Calculated properties

DFT-LDA run on InPd6V [#123] (remark: doubtful: it includes the strain energy of another functional's geometry) finished: formation energy = -0.37 eV per atom